Within r²SCAN+rVV10, a cubic TiIr$_{3}$(100)/scheelite-type SrZnF$_{4}$(001) stack (remark: this method failed a lab check: work of separation) is found to have a work of separation of 1.61 J/m².
Within r²SCAN+rVV10, a hexagonal Cd(0001)/tetragonal Mn$_{3}$Ga(112) stack is found to have a work of separation of 1.71 J/m², a shortest distance across of 2.70 Å and a contact potential of -0.65 eV.
Within r²SCAN+rVV10, Al(111) on top of SrO-terminated SrTiO$_{3}$(001) (cubic perovskite structure) (remark: this method failed its lab check) is found to have a work of separation of 1.16 J/m², a work of adhesion (at most twice the metal's surface energy) of 1.16 J/m² and a contact angle of 83 degrees.
Within r²SCAN+rVV10, Pm-3m ScPt(110) on P63/mmc Ti3Al(10-10) is found to have a work of separation of 3.52 J/m², a shortest distance across of 2.47 Å and a contact potential of 0.13 eV.
Within r²SCAN+rVV10, Ca(001) on top of ReB$_{2}$(10$\bar{1}$0) (rhenium diboride structure) is found to have a work of separation of 2.82 J/m², a work of adhesion (at most twice the metal's surface energy) of 1.10 J/m², a contact angle of 0 degrees and a spacing of 2.19 Å.
Within r²SCAN+rVV10, a monoclinic InNbO$_{4}$(110)/cubic PbS(110) stack is found to have a work of separation of 0.62 J/m², a shortest distance across of 2.36 Å and an interface dipole of 0.41 eV.
an orthorhombic ScGe(010)/tetragonal Cu$_{2}$ZnGeSe$_{4}$(001) stack was studied in r²SCAN+rVV10 (remark: this method failed a lab check: work of separation), where its work of separation equals 1.51 J/m².
I-42d AgGaS2(110) on I-42d ZnSiAs2(110), fit 2 was studied in r²SCAN+rVV10, where its work of separation equals 0.84 J/m², its shortest distance across equals 2.13 Å and its interface dipole equals 0.27 eV.